Si diffusion via the O–Si⁴⁺–O path at the +3.2%-strained SiO2/Si(110) interface (model A, hop around site 8, ∠Si–O–Si = 129° and 153°) / HSE06 / formation energy (reference: atom in c-Si) 3.45 eV / E_final − E_initial for the jump -0.449 eV / migration energy barrier 0.577 eV